Simulation summary

LAK on r2SCAN geometries run on InGaZnO₄ with an amorphous structure, O atom (bonded to 2 In and 1 Ga; 2.58 Å from the defect) at an O vacancy holding one H (charge -1; as H on metal; the missing O was bonded to 1 In and 3 Zn; nearest metals In at 1.4 Å, Zn at 2.2 Å, Zn at 2.4 Å, Zn at 3.0 Å and In at 3.2 Å) (remark: such values missed their lab check; a learned potential made the glass; metals trap two of the electrons, and in HSE06 such forms are almost never as stable as charge +1; includes a lasting rearrangement of the glass) finished: C_Q (e²qQ/h) of ¹⁷O = 3.32 MHz